DFT results

Within r2SCAN+rVV10, C$_8$H$_{20}$N$_6$O$_4$S$_2$ [#2] is found to have a mean Bader charge (C) of 0.70 e, a mean Bader charge (H) of 0.34 e, a mean Bader charge (O) of -1.27 e, a mean Bader charge (N) of -1.26 e and a mean Bader charge (S) of 0.13 e.

Cu$_2$ZnOsO$_6$ [#15] was studied in r2SCAN+U, where its mean Bader charge (Cu) equals 0.98 e, its mean Bader charge (Zn) equals 1.40 e, its mean Bader charge (Os) equals 2.75 e and its mean Bader charge (O) equals -1.02 e.

Within r²SCAN, Ag$_3$GaAl$_2$ [#11] is found to have a mean Bader charge (Ag) of -0.50 e, a mean Bader charge (Ga) of -0.04 e and a mean Bader charge (Al) of 0.77 e.

K2PoCl8 [C2/m] was studied in r2SCAN+rVV10, where its mean Bader charge (K) equals 0.88 e, its mean Bader charge (Po) equals 2.04 e and its mean Bader charge (Cl) equals -0.48 e.

IrAuSn4 [P4/mmm] was studied in r²SCAN, where its mean Bader charge (Ir) equals -1.31 e, its mean Bader charge (Au) equals -1.05 e and its mean Bader charge (Sn) equals 0.59 e.

LaPtO$_3$ [#11] was studied in r²SCAN, where its mean Bader charge (La) equals 2.17 e, its mean Bader charge (Pt) equals 1.09 e and its mean Bader charge (O) equals -1.08 e.

Within r2SCAN+U, CoMnRuO$_6$ [#102] is found to have a mean Bader charge (Co) of 1.59 e, a mean Bader charge (Mn) of 2.03 e, a mean Bader charge (Ru) of 2.09 e and a mean Bader charge (O) of -0.95 e.

RbAgCeCl$_6$ [#163] was studied in r2SCAN+rVV10, where its mean Bader charge (Rb) equals 0.89 e, its mean Bader charge (Ag) equals 0.66 e, its mean Bader charge (Ce) equals 2.22 e and its mean Bader charge (Cl) equals -0.63 e.

Within r²SCAN, Gd$_3$YV$_4$O$_{16}$ [#21] is found to have a mean Bader charge (Gd) of 2.25 e, a mean Bader charge (Y) of 2.32 e, a mean Bader charge (V) of 2.27 e and a mean Bader charge (O) of -1.13 e.

Within r²SCAN, BaPd$_2$SnP [#129] is found to have a mean Bader charge (Ba) of 1.27 e, a mean Bader charge (Pd) of -0.45 e, a mean Bader charge (Sn) of 0.16 e and a mean Bader charge (P) of -0.53 e.

Within r²SCAN, wurtzite-stannite Cu2HgGeS4 [Pmn21] is found to have a mean Bader charge (Cu) of 0.55 e, a mean Bader charge (Hg) of 0.59 e, a mean Bader charge (Ge) of 1.35 e and a mean Bader charge (S) of -0.76 e.

Zr$_2$Te$_4$O$_{11}$Cl$_2$ [#2] was studied in r2SCAN+rVV10, where its mean Bader charge (Zr) equals 2.76 e, its mean Bader charge (Te) equals 2.41 e, its mean Bader charge (Cl) equals -0.69 e and its mean Bader charge (O) equals -1.26 e.

Within r²SCAN, TiNiPt$_3$ [#12] is found to have a mean Bader charge (Ti) of 1.63 e, a mean Bader charge (Ni) of 0.26 e and a mean Bader charge (Pt) of -0.63 e.

FrCuPaS$_3$ [#63] was studied in r2SCAN+rVV10, where its mean Bader charge (Fr) equals 0.83 e, its mean Bader charge (Cu) equals 0.44 e, its mean Bader charge (Pa) equals 2.19 e and its mean Bader charge (S) equals -1.15 e.

Within r2SCAN+rVV10, Ba5Sb5As2 [C2/m] is found to have a mean Bader charge (Ba) of 1.27 e, a mean Bader charge (Sb) of -0.95 e and a mean Bader charge (As) of -0.78 e.

Within r²SCAN, HfZr$_3$Bi$_2$As$_2$ [#156] is found to have a mean Bader charge (Hf) of 1.57 e, a mean Bader charge (Zr) of 1.51 e, a mean Bader charge (Bi) of -1.22 e and a mean Bader charge (As) of -1.83 e.